{"formula": "unsupported 6-cation-layer Hf0.5Zr0.5O2 (010) slab cleaved from the monoclinic P21/c phase", "case": "interleaved Hf and Zr planes, each face modified by 1 replacement(s) of one O with 2 Cl per 27 Å² cell", "xc": "r²SCAN+rVV10", "remark": "not checked against measurements; the k-mesh can miss a band edge", "E_vac − E_CBM(bulk) at the surface with the higher vacuum level [eV]": 4.30, "χ (bulk CBM, lower-E_vac side) [eV]": 3.89}
{"formula": "freestanding (111)-oriented HfO2 thin film 5 cation layers thick, cut from the ferroelectric orthorhombic Pca2_1 phase", "case": "c as the polar axis, biaxial strain of +1.5%, OH⁻/H⁺ adsorbed on the positive/negative polar surfaces, 1 each per 46 Å²", "xc": "r²SCAN+rVV10", "remark": "not checked against measurements; sensitive to the arrangement of H; the k-mesh can miss a band edge", "electron affinity (EA) based on the bulk conduction band edge, on the face with positive polarisation charge [eV]": 2.14, "electron affinity of the P− face measured from the bulk EC [eV]": 1.52}
{"formula": "unsupported 6-cation-layer ZrO2 (010) slab cleaved from the monoclinic P21/c phase", "case": "bare 2×1 slab", "xc": "HSE06 on r²SCAN+rVV10 geometries", "remark": "not checked against measurements; the k-mesh can miss a band edge", "E_vac − E_CBM(bulk) averaged over both faces [eV]": 3.60}